crystal, case, method, remark, "change in ionisation energy from the bare film (from the bulk band edge, mean of both faces) [eV]"
"slab model of the orthorhombic Pca21 HfO2 (111) surface (free-standing, 8 cation layers)", "c-axis polarization, 45 Å² cell, 4 H2O added to each surface, 1 H⁺ relocated from the positively poled to the negatively poled surface", one-shot HSE06 on r²SCAN+rVV10 orbitals and geometries, not checked against measurements; some molecules are loosely bound and turn easily; sensitive to the arrangement of H, -1.67